According to rSCAN, Cs₂SnBr₂Cl₂I₂ (Fmmm) (remark: doubtful: it includes the strain energy of another functional's geometry) has a mixing energy relative to Cs₂SnBr₄I₂ and Cs₂SnCl₄I₂ in the I4/mmm structure of 2.596 meV atom⁻¹.
At the r²SCAN-L level, a two-dimensional crystal of TlCdFBr₂ (P2₁/m) (N = 2 layers) shows an electron affinity χ of 3.07 eV.
According to HSE12s, the (100) face of BaPt₂Zn₂ (I4/mmm) (film 6.5 angstroms in thickness) (remark: doubtful: it includes the strain energy of another functional's geometry) has a surface energy σ of 0.90 J m-2.
According to PBEsol+DMFT, MnIn₂S₂Se₂ (Cm) has a maximum dynamically screened moment of a d shell in the paramagnetic state of 4.349 μ_B and a max. d-shell μ_inst of 4.409 μ_B.